Computed values

orthorhombic NiPdSi2 (Pmm2), (110) face, 6.8 Å film
functional: r²SCAN
γ_surf: 0.9 J m⁻²

B20 nickel monosilicide, (001) face, 4.5 Å film
functional: r²SCAN
work function: 4.7 eV
lab value: NiSi (Pnma): work function = 4.7 eV